Simulation summary

With LAK + Landauer transport, we obtain for N at the Σ5 (310)[001] symmetric tilt grain boundary in bcc W (interstitial, 3.15 solute atoms per nm²) (remark: the same calculation in r2SCAN missed its lab check on pure metals' clean boundaries; the solute changed the boundary's structure; may not be converged) a specific resistance added to the clean boundary's of 0.080 fΩ m², a specific resistance of 1.37 fΩ m², a mean electron reflection probability of 51.2 % and a Landauer conductance per area of 0.3738 ×10¹⁵ S/m². Calculations on fcc Cu Σ27 (115)[1-10] STGB with Ni (dopant on Cu site, 1.0 dopant atoms/nm²) with PBEsol + Landauer transport (remark: the same calculation in r2SCAN missed its lab check on pure metals' clean boundaries; may depend on the cell's size; the solute hardly binds there; the solute's site lies off the boundary plane; may not be converged; the boundary changed form in its last relaxation) yield a specific resistance added to the clean boundary's of 0.010 fΩ m², a specific resistance of 0.131 fΩ m², a mean electron reflection probability of 12.9 % and a Landauer conductance per area of 0.9862 ×10¹⁵ S/m². With LDA + Landauer transport, we obtain for Co solute at the fcc Rh Σ3 (112)[1-10] STGB (dopant on Rh site, 5.65 dopant atoms/nm²) (remark: the same calculation in r2SCAN missed its lab check on pure metals' clean boundaries; the functionals differ widely on the added resistance; what a magnetic solute adds depends strongly on the functional; may not be converged) a specific resistance added to the clean boundary's of 0.018 fΩ m², a specific resistance of 0.402 fΩ m², a mean electron reflection probability of 48.1 % and a Landauer conductance per area of 1.195 ×10¹⁵ S/m². Calculations on Cu solute at the fcc Al Σ3 (112)[1-10] STGB (dopant on Al site, 1.28 dopant atoms/nm²) with r2SCAN + Landauer transport (remark: this method missed its lab check on pure metals' clean boundaries; the solute changed the boundary's structure; may not be converged) yield a specific resistance added to the clean boundary's of -0.028 fΩ m², a specific resistance of 0.311 fΩ m², a mean electron reflection probability of 30.6 % and a Landauer conductance per area of 0.9836 ×10¹⁵ S/m². With PBEsol+SOC + Landauer transport, we obtain for Sn in fcc Ir (at the Σ3 (111)[1-10] coherent twin STGB) (dopant on Ir site, 1.3 dopant atoms/nm²) (remark: the same calculation in r2SCAN missed its lab check on pure metals' clean boundaries; may not be converged) a specific resistance added to the clean boundary's of 0.097 fΩ m², a specific resistance of 0.235 fΩ m², a mean electron reflection probability of 29.9 % and a Landauer conductance per area of 1.272 ×10¹⁵ S/m². Calculations on W on Ti sites of the (131) twin boundary in the C54 polymorph of TiSi<sub>2</sub> (1.37 solute atoms per nm², axes named a < b < c) with r2SCAN + Landauer transport (remark: this method missed its lab check on pure metals' clean boundaries; the solute hardly binds there; the solute's site lies off the boundary plane; may not be converged) yield a specific resistance added to the clean boundary's of 0.27 fΩ m², a specific resistance of 2.21 fΩ m², a mean electron reflection probability of 57.9 % and a Landauer conductance per area of 0.2623 ×10¹⁵ S/m². With r2SCAN + Landauer transport, we obtain for Co substituting for Al at the Σ5 (310)[001] symmetric tilt grain boundary in L12 Al3Sc (0.95 solute atoms per nm²) (remark: this method missed its lab check on pure metals' clean boundaries; may not be converged) a specific resistance added to the clean boundary's of 0.050 fΩ m², a specific resistance of 1.84 fΩ m², a mean electron reflection probability of 51.6 % and a Landauer conductance per area of 0.2801 ×10¹⁵ S/m². Calculations on RuAl (CsCl prototype) with Al replaced by Cl at the Σ5 [001](210) STGB (2.51 at/nm² of solute) with PBEsol + Landauer transport (remark: the same calculation in r2SCAN missed its lab check on pure metals' clean boundaries; may not be converged) yield a specific resistance added to the clean boundary's of 0.040 fΩ m², a specific resistance of 1.74 fΩ m², a mean electron reflection probability of 70.0 % and a Landauer conductance per area of 0.4027 ×10¹⁵ S/m². Calculations on substitutional Ta on the Ni site of the Σ9(221)[1-10] symmetric tilt grain boundary in CsCl-type NiAl (4.06 at/nm² of solute) with PBEsol + Landauer transport (remark: the same calculation in r2SCAN missed its lab check on pure metals' clean boundaries; a lower structure may exist; may not be converged) yield a specific resistance added to the clean boundary's of 0.080 fΩ m², a specific resistance of 1.14 fΩ m², a mean electron reflection probability of 54.9 % and a Landauer conductance per area of 0.4797 ×10¹⁵ S/m². With LAK + Landauer transport, we obtain for interstitial C at the Σ5 (310)[001] symmetric tilt grain boundary in θ-CuAl2 (1.1 solute atoms per nm²) (remark: the same calculation in r2SCAN missed its lab check on pure metals' clean boundaries; may include another fault beside the boundary; may not be converged) a specific resistance added to the clean boundary's of 0.218 fΩ m², a specific resistance of 0.742 fΩ m², a mean electron reflection probability of 40.3 % and a Landauer conductance per area of 0.5431 ×10¹⁵ S/m². Calculations on the MnP-type NiSi (011) twin boundary with Mn in place of Si (3.01 at/nm² of solute) with r2SCAN + Landauer transport (remark: this method missed its lab check on pure metals' clean boundaries; the solute hardly binds there; the solute's site lies off the boundary plane; the solute changed the boundary's structure; what a magnetic solute adds depends strongly on the functional; may not be converged) yield a specific resistance added to the clean boundary's of 0.45 fΩ m², a specific resistance of 2.28 fΩ m², a mean electron reflection probability of 56.3 % and a Landauer conductance per area of 0.2463 ×10¹⁵ S/m².